| compound | space group | case | method | remark | result |
|---|---|---|---|---|---|
| Ca7ZnZr8(BO3)16 | R-3 | - | PBE0 | - | magnetic moment 0.00 μB per atom |
| Cs3Rb(O2)4 | I-42m | - | HSE06 | - | computed band gap 2.57 eV |
| La3ZnSi3 | Cmcm | (010) surface | r2SCAN | on (010), C next to La, H to La and Si | barrier to splitting gaseous CH4 in r2SCAN 0.598 eV; barrier to splitting adsorbed CH4 in r2SCAN 0.78 eV; transition-state energy for splitting CH4 in r2SCAN 0.60 eV; energy of CH4's fragments side by side in r2SCAN -0.09 eV |
| YAlSi (011) | Cmcm | - | r2SCAN | - | surface energy 1.34 J/m² |
| La6FeSn2 | Fm-3m | - | r2SCAN | - | bulk modulus 40 GPa |
| CuHg2AlSe4 | Pmn21 | - | HSE06+D3 | - | formation energy -0.51 eV per atom |
| Y5S2 | C2/c | - | r2SCAN | - | magnetic moment 0.00 μB per atom |
| KMo3Te3 | P63/m | - | r2SCAN+rVV10 | - | volume 26.4 Å³ per atom |
| Zn3CoFe8O16 | R3m | - | r2SCAN+U | - | volume 10.7 Å³ per atom |
| YAl2N3 (110) | Cmc21 | - | r2SCAN | - | surface energy 1.77 J/m² |
| CdSnSbAs | Cc | - | r2SCAN | - | volume 31.5 Å³ per atom |
| bixbyite indium oxide | - | Se_i center | the study of a defect (r2SCAN, against HSE06's band edges) | - | defect's formation energy in mid-gap, under the growth that favours it 2.68 eV; interstitial's formation energy in mid-gap, from its element 2.68 eV |